DFT results

With r²SCAN, we obtain for a (112) slab of Ca3LaNi2Co2N4 (space group P-4, #81) a surface energy of 1.34 J/m2.
Calculations on La2(Te2O4)(SO4)2 (space group P21/c) with r²SCAN+rVV10 yield a crystal density of 4.96 g cm⁻³, an energy above the convex hull of competing phases of 41 meV atom⁻¹ and a crystal binding energy relative to isolated atoms of 5.12 eV/atom.
Calculations on the manganese aluminum germanide Mn2AlGe2 (space group Cm, #8) with r²SCAN yield a maximum on-site magnetic moment of 3.81 Bohr magnetons, a magnetisation μ_0M of 0.00 T, a magnitude of the spin polarization at the Fermi level of 0.00 % and a min(E_non-FM) − E_FM of -17 meV per magnetic atom.
Calculations on the Ca-Ag-Al compound CaAgAl (space group P-6m2, #187) with r²SCAN yield a crystal density of 4.23 g cm⁻³, a crystal binding energy relative to isolated atoms of 3.13 eV/atom and a DOS at E_F of 0.498 per eV per atom.
Calculations on the scandium nitride Sc3N (space group P-3m1, #164) with r²SCAN yield a V/N of 18.0 Å3/atom.
With r²SCAN+U+rVV10, we obtain for Cu3FeGaRh3O9 (space group P3m1, #156) a bulk elastic modulus of 197 GPa.
Calculations on the barium gallium selenide Ba2GaSe3 (space group C2/c, #15) with r²SCAN yield an enthalpy of formation of -1.79 eV/atom.
Calculations on the barium iron telluride BaFeTe3 (space group Pca2_1, #29) with r²SCAN yield a net spin moment of 0.00 μB per atom.
With r²SCAN, we obtain for W3Re2B4C3 (space group R3m) a net spin moment of 0.00 μB per atom.
Calculations on the Zr-Mn-Rh compound Zr4MnRh3 (space group Im-3m, #229) with r²SCAN yield a crystal density of 8.76 g cm⁻³, an energy above the convex hull of competing phases of 94 meV atom⁻¹, a crystal binding energy relative to isolated atoms of 5.88 eV/atom and a DOS at E_F of 0.60 per eV per atom.
Calculations on the ruthenium iridium oxide RuIrO5 (space group P2_1/c, #14) with r²SCAN+rVV10 yield a V/N of 10.5 Å3/atom.
Calculations on the Ba-Sc-Sn compound BaSc2Sn3 (space group P-3m1, #164) with r²SCAN (remark: the magnetic order is undecided) yield a maximum on-site magnetic moment of 0.17 Bohr magnetons, a magnetisation μ_0M of 0.02 T and a magnitude of the spin polarization at the Fermi level of 58 %.
With r²SCAN, we obtain for Ca3AgRuO6 (space group R-3c) a bulk elastic modulus of 116 GPa.
Calculations on the (110) surface of Fe3Ge (space group Pm-3m) with r²SCAN yield a surface energy of 2.06 J/m2.
With r²SCAN, we obtain for Cr4GaC2As (space group P6_3/mmc, #194) a crystal density of 6.51 g cm⁻³, an energy above the convex hull of competing phases of 72 meV atom⁻¹, a crystal binding energy relative to isolated atoms of 4.44 eV/atom and a DOS at E_F of 0.39 per eV per atom.
With r²SCAN, we obtain for a (101) slab of tungsten iron boride WFe5B2 (space group I4/mcm, #140) a surface energy of 1.98 J/m2.